DFT results

Compound & Space group & Functional & Energy separation between the two highest valence bands [eV] \\
\hline
ZnSbF5 & C2/c, no. 15 & r²SCAN & 0.26 \\
MgH4C4O6 & C2/c & r²SCAN & 0.02 \\